Simulation summary

We ran r²SCAN on the (001) surface of Mg4NiPb [Immm] (no spin) and found that its workfunction is 3.97 eV.
We ran r²SCAN on the (001) surface of Ti4Cd2O [C2/m] and found that its workfunction is 4.06 eV.